First-principles data

## monoclinic Ge2VS7 (space group C2/m)
r2SCAN+rVV10 results
crystallographic density Dx: 3.27 g cm⁻³
cohesive energy: 3.96 eV/atom

## rhombohedral Fe3Rh4 intermetallic (space group R-3)
DFT-r2SCAN results
volume: 13.6 Å^3/atom

## monoclinic NaSrNbVO6(10-1) surface (space group P21)
DFT-r2SCAN results
surface energy per unit area: 0.90 J/m2

## orthorhombic ZnGaAlO4 (zinc gallium aluminum oxide) (space group Imma)
DFT-r2SCAN results
crystallographic density Dx: 5.44 g cm⁻³
decomposition energy (negative if stable): 8 meV/atom
cohesive energy: 5.20 eV/atom